Within GGA-PBEsol, the CrHfN (100) surface (P4/nmm) (film thickness 6.2 Å) is found to have a spin polarization near EF of -3.97 % and a largest on-site spin moment of 0.630 μ_B.
Within r²SCAN, a Co dopant on a Rh site in Ni4RhNb (F-43m) (1 in every 4 substituted) is found to have a spin polarization near EF of -28.84 %.
Within GGA-PBEsol, Ga substituting for B (3-fold site) in TaMn2B4 (Immm) (1 in 20) (remark: doubtful: the average over energy may be far from the value at the Fermi level itself, and can even change the other way) is found to have a spin polarization near EF of -7.89 %.
W2Mo2TiHfO18 (I4mm) was studied in r²SCAN, where its spin polarization near EF equals -77.64 %.
Within GGA-PBEsol, the (110) surface of YMnAu4 (P4/mmm) (7.5 Å film) (remark: doubtful) is found to have a spin polarization near EF of -23.59 %.
Fe9W2Sc (R-3m) was studied in GGA-PBEsol, where its spin polarization near EF equals -2.33 % and its largest on-site spin moment equals 1.645 μ_B.
Within rSCAN, Fe substituting for Sc in Sc2C (P-3m1) (1 in 18) is found to have a spin polarization near EF of -18.59 %, a net μ_spin per cell of 1.452 μ_B and a largest on-site spin moment of 2.953 μ_B.
The (001) surface of MnNi2 (I41/amd) (10.8 Å film) was studied in r2SCAN+rVV10 (remark: doubtful), where its spin polarization near EF equals -61.10 %.
Fe11Si5 (Pm-3m) was studied in GGA-PBEsol (remark: doubtful: the average over energy may be far from the value at the Fermi level itself, and can even change the other way), where its spin polarization near EF equals 39.64 %.
the MnNb4Ta3 (110) surface (P4/mmm) (film thickness 4.5 Å) was studied in HISS, where its spin polarization near EF equals 9.53 % and its largest on-site spin moment equals 4.118 μ_B.
A Hf dopant on a vanadium site in VKCs2Cl6 (Fm-3m) (1 in every 4 substituted) was studied in GGA-PBEsol, where its spin polarization near EF equals 100 %, its net μ_spin per cell equals 7 μ_B and its largest on-site spin moment equals 2.103 μ_B.
A neutral Co-on-Al antisite in Fe2CoAl4 (I4/mmm) (28-atom cell) was studied in r2SCAN+rVV10 (remark: doubtful), where its spin polarization near EF equals -36.73 %, its net μ_spin per cell equals 11.04 μ_B and its largest on-site spin moment equals 1.934 μ_B.
Within r²SCAN, the FeLaGe3 (100) surface (I4mm) (film thickness 8.6 Å) is found to have a spin polarization near EF of -46.37 % and a largest on-site spin moment of 2.554 μ_B.
Within r²SCAN, a neutral missing Ta atom in Co9WTa2 (P4/mmm) (supercell size: 48 atoms) is found to have a spin polarization near EF of -64.53 % and a largest on-site spin moment of 1.352 μ_B.
the inverse Heusler CoMn2Ge (110) surface (F-43m) (film thickness 8.0 Å) was studied in vdW-DF-cx (remark: doubtful: the run may have ended in a false, metastable or unconverged electronic or spin state), where its spin polarization near EF equals -2.23 %.
The (11-20) surface of UCu2P2 (P-3m1) (3.8 Å film) was studied in GGA-PBEsol, where its spin polarization near EF equals 93.55 %.
Neutral He in an interstitial position in CoCu2Ba2O2S2 (I4/mmm) (supercell size: 36 atoms) was studied in r2SCAN+rVV10 (remark: doubtful), where its spin polarization near EF equals -33.73 % and its net μ_spin per cell equals 10.84 μ_B.
Within GGA-PBEsol, a neutral missing Co atom in Ni2CoY3 (P4/mmm) (supercell size: 24 atoms) (remark: doubtful) is found to have a spin polarization near EF of -1.79 %, a net μ_spin per cell of 0.706 μ_B and a largest on-site spin moment of 0.620 μ_B.
A neutral Sn vacancy (8-fold site) in Co5Ga3Sn2 (P21/m) (40-atom cell) was studied in r²SCAN, where its spin polarization near EF equals -40.56 % and its largest on-site spin moment equals 1.621 μ_B.
the AuPd8Fe2 (100) surface (C2/m) (film thickness 13.2 Å) was studied in HSE06 (remark: doubtful), where its spin polarization near EF equals -36.26 %.
CrPt4Cu3 (C2/m) was studied in AM05 (remark: doubtful: the average over energy may be far from the value at the Fermi level itself, and can even change the other way), where its spin polarization near EF equals 29.86 %.
Within r²SCAN, a neutral Mn-on-Hf antisite in FeMn3Hf2 (R-3m) (supercell size: 24 atoms) is found to have a spin polarization near EF of 22.18 %, a net μ_spin per cell of 24.76 μ_B and a largest on-site spin moment of 3.522 μ_B.
Within HSE06, the (10-10) surface of FePt5 (P-62m) (4.1 Å film) (remark: doubtful) is found to have a spin polarization near EF of -34.27 %.
Within r2SCAN+rVV10, BiCu2La3O8 (P4mm) is found to have a spin polarization near EF of -1.01 % and a largest on-site spin moment of 0.037 μ_B.